Formula	Symmetry	Method	Density [g/cc]	Energy above the convex hull of competing phases [meV/atom]	Cohesive energy [eV/atom]	Electronic density of states at the Fermi level N(E$_F$) [per eV per atom]
PaAsTe	#139	r2SCAN+rVV10	9.54	-4	5.20	0.74